tetragonal MoFePt$_2$ in P4/mmm
functional: PBEsol
a-axis lattice constant: 2.707 angstrom
c lattice constant: 7.726 angstrom
mass density: 15.90 g/cc
average nearest-neighbor distance: 2.685 angstrom
minimum nearest-neighbour distance: 2.678 angstrom

trigonal ordered CdSe$_{0.75}$Te$_{0.25}$ in P3m1, I replacing Se (site 1 of 3), +2.4% (0001) epitaxial strain, dopant fraction 1/12
functional: PBE
a-axis lattice constant: 4.568 angstrom
c lattice constant: 14.56 angstrom
⟨d⟩ from the doped site to its 4 NNs: 3.101 angstrom
lattice volume change on a per-atom basis: 1.812 %

orthorhombic CrMnB$_2$ in Amm2
functional: PBEsol
a-axis lattice constant: 2.911 angstrom
cell length b: 2.918 angstrom
c lattice constant: 7.633 angstrom

rhombohedral GaAlO$_3$ in R32, Sn replacing Ga, site fraction 1/8
functional: PBE
a-axis lattice constant: 5.000 angstrom
c lattice constant: 13.46 angstrom
⟨d⟩ from the doped site to its 6 NNs: 2.175 angstrom
lattice volume change on a per-atom basis: 3.070 %

SnSiGe2 in P3m1
functional: PBEsol
a-axis lattice constant: 4.104 angstrom
c lattice constant: 6.808 angstrom
mass density: 4.885 g/cc
average nearest-neighbor distance: 2.498 angstrom
shortest distance between non-H atoms: 2.469 angstrom

trigonal WReS$_3$Se in P3m1, P replacing S (site 1 of 3), 16.7% P doping
functional: PBE+D3(BJ)
a-axis lattice constant: 3.143 angstrom
c lattice constant: 12.33 angstrom
⟨d⟩ from the doped site to its 3 NNs: 2.434 angstrom
lattice volume change on a per-atom basis: -0.530 %

ZrTiP₂Cl₂ in Pmm2, orthorhombic
functional: PBE+D3(BJ)
a-axis lattice constant: 3.545 angstrom
cell length b: 5.017 angstrom
c lattice constant: 7.226 angstrom
mass density: 3.514 g/cc
average nearest-neighbor distance: 2.497 angstrom
avg. interlayer spacing: 7.226 angstrom

orthorhombic ordered InAs$_{0.25}$Sb$_{0.75}$ in Amm2, Cd replacing In (next to 2 As and 2 Sb), 6.25% Cd doping
functional: r2SCAN
a-axis lattice constant: 4.558 angstrom
cell length b: 9.068 angstrom
c lattice constant: 12.92 angstrom
⟨d⟩ from the doped site to its 4 NNs: 2.776 angstrom
lattice volume change on a per-atom basis: -0.443 %

orthorhombic Be$_3$CuO$_4$ in Amm2, N replacing O (next to 4 Be), site fraction 1/16
functional: PBE
a-axis lattice constant: 2.771 angstrom
cell length b: 6.671 angstrom
c lattice constant: 7.339 angstrom
⟨d⟩ from the doped site to its 4 NNs: 1.680 angstrom
lattice volume change on a per-atom basis: 0.205 %

hexagonal YRu$_3$AlSi in P$\bar{6}$m2, Ti replacing Y, site fraction 1/6
functional: PBEsol
a-axis lattice constant: 5.450 angstrom
c lattice constant: 3.725 angstrom
⟨d⟩ from the doped site to its 20 NNs: 3.245 angstrom
lattice volume change on a per-atom basis: -1.003 %

hexagonal TaTe$_2$ in P6$_3$/mmc, As replacing Te, site fraction 1/16
functional: PBE+D3(BJ)
remark: doubtful: the cells may differ in a second way, such as a distortion that only some of them made, so their differences needn't come from the stated change
a-axis lattice constant: 3.631 angstrom
c lattice constant: 12.97 angstrom
lattice volume change on a per-atom basis: -1.450 %

orthorhombic HgZn$_3$S$_2$Se$_2$ in Amm2
functional: PBEsol
a-axis lattice constant: 3.974 angstrom
cell length b: 7.924 angstrom
c lattice constant: 11.27 angstrom

monoclinic CoCrSi$_2$ in P2$_1$
functional: PBE
a-axis lattice constant: 4.560 angstrom
cell length b: 4.450 angstrom
c lattice constant: 4.564 angstrom
mass density: 5.992 g/cc
average nearest-neighbor distance: 2.305 angstrom
conventional-cell β: 90.23 degrees

trigonal MoSiC$_2$ in P3m1
functional: r2SCAN
a-axis lattice constant: 3.112 angstrom
c lattice constant: 5.543 angstrom
mass density: 5.290 g/cc
average nearest-neighbor distance: 1.930 angstrom
minimum nearest-neighbour distance: 1.883 angstrom

alpha-WO$_3$ in P4/ncc, Mo replacing W, site fraction 1/8
functional: PBEsol
remark: doubtful: the cells may differ in a second way, such as a distortion that only some of them made, so their differences needn't come from the stated change
a-axis lattice constant: 5.323 angstrom
c lattice constant: 7.713 angstrom
⟨d⟩ from the doped site to its 5 NNs: 1.881 angstrom
lattice volume change on a per-atom basis: 0.506 %

rhombohedral ReO$_3$ in R$\bar{3}$m
functional: LDA
remark: doubtful
a-axis lattice constant: 5.305 angstrom
c lattice constant: 6.492 angstrom
average nearest-neighbor distance: 1.875 angstrom
average distance between Re and its 6 nearest neighbours: 1.875 angstrom